* Y₂PdAl (Amm2): hybrid DFT (HSE06) calculated electronic band gap 0.00 eV